Computed values

| Compound | Functional | Result | experimental value |
|---|---|---|---|
| fluorite-type AuGa2 | r2SCAN meta-GGA | magnetization M 0.00 Bohr magnetons per atom | - |
| cotunnite-type O2Zr | r2SCAN meta-GGA | clamped-ion permittivity ε_∞ computed with the r2SCAN functional 5.77 | O2Zr (phase not stated): electronic permittivity = 4.8 (refractive index squared) |